DFT results

Ca2Ir4InGe3 (P-4m2), under uniaxial strain of -2.4% in the [001] direction | r2SCAN+D3(BJ) | computed electronic band gap: 0.00 eV
Sr3CaO4 (Pm-3m) | DFT (PBEsol) | computed electronic band gap: 3.21 eV
germanium carbide (GeC) (R3m) | HSE06 hybrid DFT | computed electronic band gap: 2.89 eV
PdAgCuSe4 (Imma) | PBEsol+DMFT | computed electronic band gap: 0.00 eV